Computed values

isolated In adatom on free-standing 1H-phase monolayer MoS2 with one S vacancy in the top surface, strained biaxially by +2% (tensile), as adsorbed, bottom-side approach
functional: r2SCAN+rVV10
remark: this method missed its lab check
out-of-plane position relative to the sheet center plane: -3.66 Å

one Zr atom on free-standing monolayer h-BN with a 21.8° tilt boundary of pentagons and heptagons, with N-N bonds, where it lands from above
functional: r2SCAN+rVV10
remark: this method missed its lab check
out-of-plane position relative to the sheet center plane: 2.17 Å

single Ca atom on S-deficient freestanding monolayer 1T-PtS2, one S atom removed from the top surface, as adsorbed, incident from above
functional: r2SCAN+rVV10
remark: this method missed its lab check
out-of-plane position relative to the sheet center plane: 2.02 Å

single Cd atom on free-standing ML 1H-WSe2 with an in-plane Se divacancy, both vacancies in the top face at adjacent sites, TS for passing through the sheet
functional: r2SCAN+rVV10
out-of-plane position relative to the sheet center plane: -1.95 Å
q_Bader(Cd): 0.57 e
μ_Cd (Hirshfeld): 0.04 Bohr magnetons
total spin magnetic moment: 0.0 Bohr magnetons
shortest Cd–Se distance d_min: 2.39 Å
shortest Cd–W distance d_min: 2.89 Å

one B atom on free-standing monolayer h-BN with a 21.8° tilt boundary of pentagons and heptagons, with B-B bonds, the relaxed defect's two sides differ, and one is called the upper, where it lands from above
functional: r2SCAN+rVV10
remark: bonds of the sheet break open
out-of-plane height above the sheet mid-plane: 1.11 Å
q_Bader(B): 0.78 e
on-site magnetic moment of B within the PAW radius: 0.35 Bohr magnetons
shortest distance between the guest B and the N atoms of the sheet: 1.40 Å
shortest distance from the guest B to the sheet's B: 1.64 Å
greatest distance by which a membrane atom is displaced: 1.09 Å